Calculated properties

Within DD-PBE0 on HSE06 geometries, the W_Hf–O_i pair in ordered Hf0.5Zr0.5O2 (space group #7) (polar orthorhombic phase, Hf and Zr in alternate (001) planes, charge +1, spin 1/2, about C1 symmetry, nucleus: O with 1 W at 2.04 Å, 2 Zr at 2.15 to 2.34 Å and 1 Hf at 2.49 Å, 2.57 Å from the atom with the most spin) (remark: this charge is never the stable one) is found to have an a_iso(¹⁷O) of -3.17 MHz, an anisotropic ¹⁷O hyperfine coupling constant b (A∥ = a + 2b) of -3.06 MHz, a C_Q(¹⁷O) of -2.92 MHz and a spin density integrated over the atom's Voronoi cell of 0.013 electrons.
The Hf_Al–Zr_Al pair in sapphire (aluminum(III) oxide) (charge -1, spin 1/2, about C1 symmetry, nucleus: O with 2 Al at 1.74 to 1.82 Å, 1 Hf at 2.09 Å and 1 Zr at 2.11 Å, 2.11 Å from the atom with the most spin) was studied in r2SCAN on HSE06 geometries (remark: in a test radical the isotropic part was over 25% off the all-electron value), where its a_iso(¹⁷O) equals -2.68 MHz and its anisotropic ¹⁷O hyperfine coupling constant b (A∥ = a + 2b) equals -3.81 MHz.
Within DD-PBE0 on HSE06 geometries, N on O's site next to Sc on Zr's site in monoclinic ZrO2 (space group P21/c) (charge -1, spin 1/2, on the O site with 4 Zr at a mean 2.21 Å, about C1 symmetry, nucleus: O with 4 Zr at 2.14 to 2.32 Å, 2.63 Å from the atom with the most spin) (remark: this charge is never the stable one) is found to have an a_iso(¹⁷O) of -10.0 MHz, an anisotropic ¹⁷O hyperfine coupling constant b (A∥ = a + 2b) of -4.38 MHz, a C_Q(¹⁷O) of -0.71 MHz and a spin density integrated over the atom's Voronoi cell of 0.025 electrons.
Ni on Ti's site in anatase TiO2 (space group I41/amd) (charge -1, spin 1/2, about D2d symmetry, nucleus: O with 1 Ni at 1.85 Å and 2 Ti at 1.95 Å, 1.85 Å from the atom with the most spin, mean of 2 alike) was studied in DFT-HSE06, where its a_iso(¹⁷O) equals -4.01 MHz, its anisotropic ¹⁷O hyperfine coupling constant b (A∥ = a + 2b) equals 6.47 MHz, its C_Q(¹⁷O) equals -5.03 MHz, its electric field gradient asymmetry parameter equals 0.85, its spin density integrated over the atom's Voronoi cell equals -0.052 electrons and its net p-electron spin within the atom's projector augmented-wave sphere equals -0.044 electrons.